Computed values

With r²SCAN on r²SCAN+rVV10 geometries, we obtain for a surface O atom (bonded to 2 Al, and to Si of the adsorbate; level with the adsorbate-free surface's top heavy atom; one of 2 alike) beside the adsorbed product of the step O-H* + O-SiH3* → (O)2SiH2* + H2 (earlier: SiH3(NiPr2) binds at O-H and loses NiPr2 as HNiPr2) on (0001)-oriented α-Al2O3 with its surface hydroxylated to 15.3 bridging OH per nm² (coverage 0.73 per nm²) (remark: the product may have lower forms) an O Bader charge (ground state) of -1.65 e, a Bader charge of O with the core hole (hole charge included) of -0.94 e and a peak-to-peak variation of the initial-state oxygen 1s shift among like atoms of 0.13 eV.

Calculations on the reaction CH3* + H* → CH4(g) (recombinative desorption) at neighbouring atoms of two dimers in one row (Ge-CH3 and Ge-H) on clean Ge(001)-(2×1) apart from the reaction site (2.56 nm² cell) with RPBE//r²SCAN+rVV10 (remark: not checked against measurements) yield a net reaction energy to the desorbed, separated products of 0.00 eV, an E_rxn, adsorbed final state, no desorption of 0.30 eV and a desorption energy E_des (gaseous product) of -0.30 eV.